Simulation summary

At the vdW-DF level, the ScNi2P2 (100) surface (space group I4/mmm, No. 139) (d_slab = 3.7 Å) shows a computed bandgap of 0.00 eV.